First-principles data

Q: What does r2SCAN give for Co2Sn5 (C2/c)?
A: The cell volume per atom is 20 Å3/atom.

Q: What does r2SCAN give for Ti3V3Pt2 (Pmm2)?
A: The ΔH_f is -0.6 eV per atom.

Q: What does r2SCAN give for Ti3Ni2Pd (P4/mmm)?
A: The Bader volume averaged over Ti sites is 10.5 Å³, the Bader volume averaged over Ni sites is 16.5 Å³ and the Bader volume averaged over Pd sites is 20.6 Å³.

Task: estimate the HSE06 result for NiPd4Pt3 (I4/mmm).
Answer: calculated energy gap 0.0 eV

Q: What does r2SCAN give for Mn2Fe (P-62m)?
A: The unscreened plasma frequency is 4.61 eV, the rms band velocity at the Fermi level is 5.36 ×10⁵ m/s, the figure of merit ρ_0λ is 17.8 ×10⁻¹⁶ Ω m², the minimum plasma energy ħω_p is 4.31 eV, the ħω_p (max) is 5.14 eV and the resistivity–mean free path product along the best axis is 13.5 ×10⁻¹⁶ Ω m².

Task: estimate the r2SCAN+rVV10 result for Y7C2NI12 (P-1).
Answer: V_zz at the N nucleus 1.04 ×10²¹ V/m², asymmetry parameter of the electric field gradient at N 0.14, abs(C_Q) for N 0.512 MHz and N NQR frequency ν_NQR (highest line) 0.402 MHz

Q: What does r2SCAN+rVV10 give for Rb3DyBi2S6 (C2/m)?
A: The minimum Dy–S interatomic distance is 2.77 Å, the minimum Bi–S interatomic distance is 2.84 Å and the minimum Rb–S interatomic distance is 3.28 Å.

Q: What does r2SCAN give for Ti5Sn3P (P6_3/mcm)?
A: The ΔH_f is -0.7 eV per atom.